Task: estimate the HSE06 result for Ga on Ti's site in rutile TiO2 [P42/mnm] (charge 0, spin 1/2, about C1 symmetry, nucleus: O with 1 Ga at 2.04 Å and 2 Ti at 2.14 Å, with the most spin).
Answer: net p spin on the atom (in its PAW sphere) 0.710 electrons

Q: What does HSE06 give for a Co-for-Hf substitution (CoHf) in monoclinic hafnia [P2₁/c] (charge -1, spin 2, about C1 symmetry, nucleus: O with 1 Co at 2.02 Å and 2 Hf at 2.02 to 2.03 Å, 2.02 Å from the atom with the most spin)?
A: The net p spin on the atom (in its PAW sphere) is 0.127 electrons.

Q: What does HSE06 give for a La-for-Hf substitution (LaHf) in HfZrO₄ (HZO) [Pc] (polar orthorhombic phase, Hf and Zr in alternate (001) planes, charge +1, spin 1, about C1 symmetry, nucleus: O with 1 O at 2.08 Å, 2 Hf at 2.20 to 2.26 Å and 2 Zr at 2.21 to 2.32 Å, 6.37 Å from the atom with the most spin) (remark: a lower, rearranged state exists; the defect's images may have set the spin's place)?
A: The net p spin on the atom (in its PAW sphere) is 0.336 electrons.

Q: What does HSE06 give for a N-on-Ga antisite defect (NGa) in wurtzite gallium(III) nitride [P6₃mc] (charge -1, spin 1/2, about Cs symmetry, nucleus: N with 2 N at 1.46 Å, part of the defect and with the most spin)?
A: The net p spin on the atom (in its PAW sphere) is 0.504 electrons.

Q: What does HSE06 give for an interstitial F atom adjacent to an interstitial F atom (Fᵢ–Fᵢ) in α-quartz silicon dioxide (charge -1, spin 1/2, about C1 symmetry, nucleus: O with 2 Si at 1.63 to 1.75 Å, 2.25 Å from the atom with the most spin) (remark: this charge is never the stable one; HSE06, which gave the structure, may spread the hole too far)?
A: The net p spin on the atom (in its PAW sphere) is 0.305 electrons.

Task: estimate the HSE06 result for a Fe-for-In substitution (FeIn) in bixbyite indium(III) oxide (charge +1, spin 2, on the In site with 6 O at a mean 2.19 Å, about C2 symmetry, nucleus: O with 1 Fe at 2.03 Å and 3 In at 2.17 to 2.24 Å, 2.03 Å from the atom with the most spin, mean of 2 alike).
Answer: net p spin on the atom (in its PAW sphere) -0.020 electrons

Task: estimate the HSE06 result for a lanthanum–oxygen divacancy (VLa–VO) in hexagonal lanthana [P3̄m1] (charge -2, spin 1/2, on the O site with 4 La at a mean 2.39 Å, about Cs symmetry, nucleus: O with 6 La at 2.61 to 2.81 Å, 6.52 Å from the atom with the most spin, mean of 2 alike).
Answer: net p spin on the atom (in its PAW sphere) 0.005 electrons

Q: What does HSE06 give for a N-on-Si antisite defect (NSi) in beta-silicon nitride (charge +2, spin 1/2, about Cs symmetry, nucleus: N with 2 Si at 1.72 Å, with the most spin)?
A: The net p spin on the atom (in its PAW sphere) is 0.512 electrons.

Task: estimate the HSE06 result for B on Si's site next to a vacancy of O in Si2N2O [Cmc21] (charge 0, spin 1/2, about C1 symmetry, nucleus: O with 2 Si at 1.62 Å, 3.78 Å from the atom with the most spin).
Answer: net p spin on the atom (in its PAW sphere) 0.002 electrons

Task: estimate the HSE06 result for a N-for-O substitution adjacent to an interstitial H atom (N_O–Hᵢ) in beta-gallium(III) oxide [C2/m] (charge +1, spin 1/2, on the O site with 3 Ga at a mean 1.87 Å, about C1 symmetry, nucleus: N with 3 Ga at 1.87 to 1.96 Å, part of the defect and with the most spin) (remark: this charge is never the stable one).
Answer: net p spin on the atom (in its PAW sphere) 0.575 electrons

Task: estimate the HSE06 result for a F-for-O substitution adjacent to an Al vacancy (FO–VAl) in corundum (aluminum oxide) (charge -1, spin 1/2, about C1 symmetry, nucleus: O with 3 Al at 1.87 to 1.94 Å, with the most spin).
Answer: net p spin on the atom (in its PAW sphere) 0.651 electrons

Task: estimate the HSE06 result for an O vacancy (VO) in HfSiO₄ (hafnium orthosilicate) [I4₁/amd] (charge +1, spin 1/2, about Cs symmetry, nucleus: O with 1 Si at 1.61 Å and 2 Hf at 2.22 to 2.23 Å, 1.61 Å from the atom with the most spin) (remark: this charge is never the stable one).
Answer: net p spin on the atom (in its PAW sphere) 0.061 electrons

Task: estimate the HSE06 result for an O vacancy (VO) in rock-salt magnesia (charge +1, spin 1/2, about Oh symmetry, nucleus: O with 6 Mg at 2.08 to 2.14 Å, 2.08 Å from the atom with the most spin, mean of 12 alike).
Answer: net p spin on the atom (in its PAW sphere) 0.013 electrons